Computed values

Within PBE0-D3(BJ)/SMD//B3LYP-D4, the aqueous cleavage of the Si-O bond of SiF3-OSi(CH3)3 (a cluster model of a silylated oxide or low-k film) by H3PO4 (explicit solvation by 3 further H2O, 1 mol dm⁻³ etchant, by an associative mechanism) (remark: this method missed its lab check; the change with temperature is unreliable) is found to have a log10 of the reaction rate per bond in 1/s from the Eyring equation at 80 °C with 1 M etchant of 2.8 and a log10 of the reaction rate per bond in 1/s from the Eyring equation at 160 °C with 1 M etchant of 2.5.

Within GGA-PBEsol, polar orthorhombic (Pca21) Hf<sub>0.5</sub>Zr<sub>0.5</sub>O<sub>2</sub> with La on 6.25% of the cation sites and compensating vacancies on 1.56% of the O sites (ε<sub>xx</sub> = ε<sub>yy</sub> = -1% referred to the polar phase's (001) plane, this phase's own lowest-energy orientation, one SQS realization, Hf<sub>15</sub>Zr<sub>15</sub>La<sub>2</sub>O<sub>63</sub>) (remark: not checked against measurements) is found to have a calculated bandgap (counting any defect levels) of 3.50 eV.